Computed values

TPSS gives CsBeP (P63/mmc) a conduction-band effective mass of 0.31 m_e. DFT-HSE06 predicts that CaNaBN$_2$ (I$\bar{4}$m2) has a conduction-band effective mass of 0.51 m_e. mBEEF gives AcK$_2$SbSe$_4$ (P2/m) (remark: doubtful) a conduction-band effective mass of 0.33 m_e. DFT-HSE06 gives MgPb4S5 (R3m) a conduction-band effective mass of 0.87 m_e. DFT-r2SCAN predicts that Cs2TaSI5 (I4mm) (remark: doubtful) has a conduction-band effective mass of 1.01 m_e. DFT-PBEsol predicts that TiCu$_3$LiSe$_4$ (P$\bar{4}$3m) has a conduction-band effective mass of 1.33 m_e. rev-vdW-DF2 gives ZnCu$_2$SiS$_2$Se$_2$ (Fmm2) a conduction-band effective mass of 0.14 m_e. DFT-PBEsol gives TlSbF$_6$ (thallium hexafluoroantimonate) (C2/m) (remark: doubtful) a conduction-band effective mass of 0.78 m_e. DFT-r2SCAN predicts that Mg2HgZnTeS3 (Cm) has a conduction-band effective mass of 0.20 m_e. EV93 predicts that Zn$_2$HgCdSe$_4$ (R3m) has a conduction-band effective mass of 0.09 m_e. rVV10 gives Lu$_2$LaF$_3$At$_6$ (Cm) (remark: doubtful) a conduction-band effective mass of 0.55 m_e. HLE16 gives AlSr$_2$AsO$_6$ (Fm$\bar{3}$m) a conduction-band effective mass of 0.29 m_e.